Computed values

An In atom (bonded to 5 O; 3.82 Å from the defect) at an O vacancy holding two H (charge +2; as one H on metal and a hydroxyl; the missing O was bonded to 2 In and 2 Zn; nearest metals In at 1.9 Å, Zn at 2.1 Å, Zn at 2.2 Å, In at 2.6 Å and Zn at 3.7 Å) in non-crystalline In–Ga–Zn oxide with [In]:[Ga]:[Zn] = 5:1:3 was studied in HSE06 on r²SCAN geometries (remark: such values missed their lab check, which had only other elements; a learned potential made the glass), where its quadrupole coupling C_Q of ¹¹⁵In equals 258 MHz.
The reaction OH* + MeOH → OMe* + H2O (surface group's replacement) on hydroxyl-terminated β-Ga$_2$O$_3$(010), 5.8 terminal OH and 5.8 bridging OH per nm² (1.37 nm² supercell) was studied in rev-vdW-DF2//r²SCAN+rVV10 (remark: not checked against measurements), where its adsorption energy before reaction (negative if bound) equals -0.82 eV, its reaction energy (from the separated reactants to the separated products) equals 0.00 eV, its reaction energy (from the separated reactants to the adsorbed products, before desorption) equals -0.57 eV and its desorption energy of the gaseous product equals 0.58 eV.
Within r²SCAN on r²SCAN+rVV10 geometries, a surface N atom (bonded to 5 Ta, and to Zr of the adsorbate; 0.6 Å below the adsorbate-free surface's top heavy atom) beside intact adsorbed ZrCl4 on distorted form of the adsorbate-free c-TaN(100) surface (adsorbate coverage of 0.65 per nm²) (remark: the thin slab distorts; the surface is metastable, as it has a lower form) is found to have a Bader charge of N (ground state) of -1.83 e and a Bader charge of N (with the core hole, counting its charge) of -1.50 e.
Within optB86b-vdW on r²SCAN geometries, Li diffusing by the vacancy mechanism in osmium [P6$_3$/mmc] (substitutional on the Os site, paired with V_Os) (remark: not checked against measurements) is found to have a migration barrier (in all three dimensions) of 2.65 eV, a top of the highest hop in which the guest moves (above the lowest guest-vacancy pair) of 0.75 eV and a solute-vacancy binding energy (positive if they attract) of 0.20 eV.
Within DD-PBE0 on HSE06 geometries, Mg on Al's site next to Ti on Al's site in wurtzite AlN [P63mc] (charge -1, spin 1/2, about Cs symmetry) is found to have a net spin on all the Al atoms of 0.05 electrons, a net spin on all the Mg atoms of 0.00 electrons, a net spin on all the N atoms of 0.07 electrons and a net spin on all the Ti atoms of 0.87 electrons.
A Zn atom (bonded to 3 O; to 4 O without the defect; 1.94 Å from the defect) at an O vacancy (charge 0; the missing O was bonded to 5 Zn; nearest metals Zn at 1.9 Å, Zn at 2.0 Å, Zn at 2.1 Å, Zn at 2.4 Å and Zn at 2.6 Å) in amorphous gallium zinc oxide with an atomic Ga:Zn ratio of 1:5 was studied in r2SCAN (remark: such values missed their lab check; a learned potential made the glass; the sign means little, as η is near 1), where its quadrupole coupling C_Q of ⁶⁷Zn equals 20.7 MHz and its field-gradient asymmetry η equals 0.93.
Within r²SCAN+rVV10, Na+Y co-substituted rocksalt ZnO (cation-site fractions: 16.7% Na, 16.7% Y) (fully relaxed, single Zn$_{32}$Na$_8$Y$_8$O$_{48}$ SQS) (remark: not checked against measurements) is found to have a lattice constant a of 4.422 Å.
An Al atom (bonded to 4 O at 1.75 to 1.99 Å; 3.8 Å from the defect's centre; 2.9 Å into the amorphous Al2O3 from the interface) at an O vacancy with added F (charge +1; 0.9 Å into the amorphous Al2O3 from the interface) in a stack of amorphous InGaZnO$_4$ with an amorphous Al$_2$O$_3$ overlayer was studied in r²SCAN ΔSCF on HSE06 geometries (remark: atoms' shifts narrowly missed their lab check; one small model of the interface; includes a wider rearrangement of the stack; atoms move off their sites; the frozen core made Al's shifts 12% off in test molecules), where its core-level Al 2p binding-energy shift (relative to the same atom without the defect) equals 1.08 eV.
A substitutional Ir impurity at the Cd site (Ir$_\text{Cd}$) in wurtzite cadmium(II) sulfide was studied in r²SCAN+rVV10 (remark: the spin is unsure), where its unpaired electrons (charge +3) equals 0.0, its unpaired electrons (charge +2) equals 1, its unpaired electrons (charge +1) equals 2, its unpaired electrons (charge 0) equals 3, its local moment on the Ir atom (charge +2, in its PAW sphere) equals 0.50 μB and its local moment on the Ir atom (charge +1, in its PAW sphere) equals 1.11 μB.
Within r²SCAN with a full core hole, an O atom (neighbours Ga at 1.82 Å (which has 4 O), Ga at 1.83 Å (4 O); 3.11 Å from the defect) at an O vacancy (charge 0; the missing O was bonded to 2 In, 1 Ga and 1 Zn; nearest metals Ga at 2.0 Å, Zn at 2.5 Å, In at 2.6 Å, In at 2.9 Å and Zn at 3.3 Å) in low-density a-InGaZnO$_4$ (ρ = 4.75 g/cm³) (spectral broadening 1 eV, measured ZnO peak used as the energy calibration standard) (remark: such values missed their lab check; a learned potential made the glass) is found to have an onset of the O K-edge absorption (where the cross-section reaches 0.25 Mb) of 530.97 eV, a centroid of the O K-edge absorption (over 528 to 548 eV) of 538.44 eV, a peak energy of the O K-edge absorption (1st of 2 peaks) of 535.5 eV and a peak energy of the O K-edge absorption (2nd of 2 peaks) of 541.6 eV.
the gas-phase abstraction Ru(EtCp)2 + F → Ru(cyclo[C(CHCH3)CHCHCHCH])(EtCp) + HF was studied in transition-state theory with Eckart tunneling on r²SCAN-D4//ωB97X-D3(BJ) (remark: not checked against measurements; in ωB97M-V at 300 °C it's limited by collisions, so only an upper bound; overstated, as the saddle lies below the reactants; another path may be far faster), where its log10 of the rate constant in cm³ molecule⁻¹ s⁻¹ (100 °C, high-pressure limit) equals -9.3, its log10 of the rate constant in cm³ molecule⁻¹ s⁻¹ (200 °C, high-pressure limit) equals -9.2, its log10 of the rate constant in cm³ molecule⁻¹ s⁻¹ (300 °C, high-pressure limit) equals -9.2 and its log10 of the rate constant in cm³ molecule⁻¹ s⁻¹ (400 °C, high-pressure limit) equals -9.2.
Within r²SCAN on r²SCAN+rVV10 geometries, intact adsorbed BF3 on clean GaAs(110) slab (adsorbate coverage of 0.74 per nm²) is found to have a shift of the vacuum level by the adsorbate (relative to the adsorbate-free surface) of 0.39 eV.